Calculated properties

TiVO4 (Pmc2_1, orthorhombic), (001) in-plane biaxial strain of +1%
functional: PBE
net spin moment: 0.17 Bohr magnetons per atom